Simulation summary

Task: estimate the r²SCAN+rVV10 result for bcc Na(110) deposited on hexagonal Ti(0001), coincidence cell 3.
Answer: work of separation 1.41 J/m², shortest distance across 3.05 Å and contact potential -1.71 eV

Task: estimate the r²SCAN+rVV10 result for monoclinic HfSe3(101) deposited on orthorhombic Cs2Se3(010).
Answer: work of separation 0.287 J/m², shortest distance across 3.31 Å and interface dipole 1.85 eV

Task: estimate the r²SCAN+rVV10 result for rhombohedral LiCoO2(0001) deposited on hexagonal MoTe2(0001).
Answer: work of separation 0.505 J/m², shortest distance across 2.83 Å and interface dipole -2.18 eV

Task: estimate the r²SCAN+rVV10 result for orthorhombic Cu3Sn(001) deposited on cubic CsPbCl3(100) (remark: this method failed a lab check: work of separation).
Answer: work of separation 0.502 J/m²

Task: estimate the r²SCAN+rVV10 result for P-1 CaGe2O5(100) on R-3m YOF(0001).
Answer: work of separation 0.754 J/m², shortest distance across 2.25 Å and interface dipole 0.483 eV

Task: estimate the r²SCAN+rVV10 result for F-43m GaAs(110) on I-42d CuGaSe2(110).
Answer: work of separation 1.36 J/m², shortest distance across 2.33 Å and interface dipole -0.120 eV

Task: estimate the r²SCAN+rVV10 result for cubic LaZn(110) deposited on fluorite-type NiSi2(110).
Answer: work of separation 3.00 J/m², shortest distance across 2.55 Å and contact potential -1.50 eV

Task: estimate the r²SCAN+rVV10 result for tetragonal TaMoN(001) deposited on tetragonal ZnGa2Te4(100) (remark: this method failed a lab check: work of separation).
Answer: work of separation 0.750 J/m²

Task: estimate the r²SCAN+rVV10 result for cubic LaPt2(110) deposited on cubic ZnSe(110) (remark: this method failed a lab check: work of separation).
Answer: work of separation 1.58 J/m²

Task: estimate the r²SCAN+rVV10 result for fcc Al(110) deposited on chalcopyrite CuAlTe2(110) (remark: this method failed a lab check: work of separation).
Answer: work of separation 0.803 J/m²

Q: What does r²SCAN+rVV10 give for cubic LaPd3(111) deposited on NaCl-type ThGe(100), coincidence cell 2?
A: The work of separation is 2.16 J/m², the shortest distance across is 2.60 Å and the contact potential is -0.198 eV.

Q: What does r²SCAN+rVV10 give for tetragonal ZrAl3(101) deposited on cubic ScNiSb(110) (remark: this method failed a lab check: work of separation)?
A: The work of separation is 2.23 J/m².

Q: What does r²SCAN+rVV10 give for orthorhombic Ru2Si(001) deposited on tetragonal Pd4Se(001)?
A: The work of separation is 3.83 J/m², the shortest distance across is 2.32 Å and the contact potential is -0.0464 eV.

Q: What does r²SCAN+rVV10 give for trigonal SnS2(0001) deposited on rock-salt NaI(100)?
A: The work of separation is 0.191 J/m², the shortest distance across is 3.67 Å and the interface dipole is 0.0232 eV.

Task: estimate the r²SCAN+rVV10 result for P63mc ZnO(10-10) on Fm-3m CaO(100).
Answer: work of separation 1.16 J/m², shortest distance across 2.05 Å and interface dipole 1.59 eV

Task: estimate the r²SCAN+rVV10 result for chalcopyrite AgGaTe2(103) deposited on benitoite-type BaTiSi3O9(0001).
Answer: work of separation 0.855 J/m², shortest distance across 1.78 Å and interface dipole 0.533 eV

Task: estimate the r²SCAN+rVV10 result for the RuAl(110)–Zr-terminated Zr2SnC(0001) (211 MAX type) interface.
Answer: work of separation 4.52 J/m², work of adhesion (at most twice the metal's surface energy) 4.52 J/m², contact angle 47.6 degrees and spacing 2.45 Å

Q: What does r²SCAN+rVV10 give for I-42d CdGeAs2(110) on Fm-3m CaO(100)?
A: The work of separation is 0.464 J/m², the shortest distance across is 1.91 Å and the interface dipole is 1.62 eV.

Task: estimate the r²SCAN+rVV10 result for Pm-3m ScAl3(100) on P4/mmm TiAlN2(110) [rock salt (100)], fit 3.
Answer: work of separation 2.25 J/m², shortest distance across 2.26 Å and contact potential 1.39 eV

Q: What does r²SCAN+rVV10 give for hexagonal GaS(0001) deposited on hexagonal ZnO(0001)A, coincidence cell 2?
A: The work of separation is 1.08 J/m², the shortest distance across is 1.99 Å and the interface dipole is 0.252 eV.

Task: estimate the r²SCAN+rVV10 result for Fm-3m ThN(100) on Fm-3m Co2MnSn(100), fit 2.
Answer: work of separation 3.10 J/m², shortest distance across 1.99 Å and contact potential -1.95 eV

Task: estimate the r²SCAN+rVV10 result for monoclinic Pt6Si5(001) deposited on delafossite PtCoO2(01-12).
Answer: work of separation 2.75 J/m², shortest distance across 1.74 Å and contact potential 0.204 eV

Q: What does r²SCAN+rVV10 give for rhombohedral Ba2PCl(0001) deposited on orthorhombic BiF3(101)?
A: The work of separation is 0.586 J/m², the shortest distance across is 2.58 Å and the interface dipole is 0.163 eV.

Q: What does r²SCAN+rVV10 give for cubic AlAs(110) deposited on tetragonal BaTiO3(110)?
A: The work of separation is 1.66 J/m², the shortest distance across is 1.81 Å and the interface dipole is 2.09 eV.